First-principles data

Q: What does r2SCAN+rVV10 shifted to the HSE06 gap give for C8H20BNaO4 (P21212)?
A: The long-wavelength limit of the optical refractive index n_∞ is 1.47, the optical dielectric constant is 2.15, the refractive index n (λ = 589 nm) is 1.48, the optical birefringence (λ → ∞) is 0.005, the birefringence value (Δn) at λ = 589 nm is 0.005 and the Abbe number is 72.